Calculated properties

Q: What does PET-OMat-S (machine-learned potential) give for Cu3Pb (space group I4/mmm)?
A: The atomic volume is 15.7 Å3/atom.

Task: estimate the PBEsol result for trigonal Ca₃Sc₃Sn₂TaO₁₄ (space group P321) (at 3 GPa).
Answer: me* 0.55 m0

Task: estimate the PET-OMat-S (machine-learned potential) result for orthorhombic Pb₃SnSeTe₂S (space group Pmm2) (Pmm2 order with 62% unlike pairs).
Answer: energy per atom referenced to the Pmm2-ordered phase with 46% unlike pairs 14.96 meV/atom

Q: What does r2SCAN give for orthorhombic NiCuAl₂ (space group Imm2)?
A: The atomic volume is 12.7 Å3/atom.

Q: What does PBEsol give for V3Fe (space group Pm-3n) (on the lattice of V3Rh) (remark: doubtful)?
A: The electronic DOS in a window of about ±0.2 eV centered on the Fermi energy is 0.848 states/eV per atom.

Q: What does PBEsol give for triclinic CdBiAsO₅ (space group P1̄) (-3% biaxial strain in the (001) plane) (remark: doubtful)?
A: The hole effective mass mh* harmonically averaged over directions is 1.809 m0.

Task: estimate the optB86b-vdW result for rhombohedral InScZnO₄ (space group R3m) (+2% biaxial strain in the (0001) plane) (remark: doubtful).
Answer: hole effective mass mh* harmonically averaged over directions 0.739 m0

Task: estimate the LAK result for monoclinic MnFe₃PtNi (space group Pm).
Answer: calculated E_gap 0.00 eV

Task: estimate the PET-OMAD-S (machine-learned potential) result for CdSn3S4 (space group R-3m).
Answer: Hill-averaged shear modulus GH 22.63 GPa, polycrystalline Young's modulus (Hill) 60.58 GPa, elastic stiffness constant C11 89.11 GPa, elastic stiffness constant C12 46.55 GPa, elastic stiffness constant C13 52.06 GPa and elastic stiffness constant C33 83.74 GPa

Task: estimate the PBEsol result for trigonal TaMo₂Si₂C₅ (space group P3m1).
Answer: heat of formation 0.16 eV per atom

Task: estimate the BEEF-vdW result for Ru3Co2Rh3 (space group Pmm2) (at 2.5 GPa).
Answer: total magnetic moment per atom 0.42 Bohr magnetons per atom

Task: estimate the HSE12s result for tetragonal NiZnAs (space group P4/nmm).
Answer: electronic DOS in a window of about ±0.2 eV centered on the Fermi energy 0.275 states/eV per atom

Q: What does BEEF-vdW give for tetragonal Pt₃AuGa₄ (space group P4/mmm)?
A: The electronic DOS in a window of about ±0.2 eV centered on the Fermi energy is 0.357 states/eV per atom.

Task: estimate the r2SCAN result for tetragonal CoPt₆In (space group P4/mmm) (-0.5% biaxial strain in the (001) plane) (remark: not the ground state).
Answer: atomic volume 15.3 Å3/atom

Task: estimate the HSE06 result for monoclinic C₅FeS₅ (space group C2/c).
Answer: calculated lowest direct bandgap 2.895 eV and hole effective mass mh* harmonically averaged over directions 1.988 m0

Task: estimate the MACE-MPA-0 (machine-learned potential) result for orthorhombic Ca₂ZnO₃ (space group Immm).
Answer: Hill-averaged shear modulus GH 41.32 GPa, polycrystalline Young's modulus (Hill) 110.9 GPa, ν_VRH 0.342, polycrystalline longitudinal sound velocity 6.405 km/s, polycrystalline transverse sound velocity 3.137 km/s and Debye temperature from elastic constants 448.9 K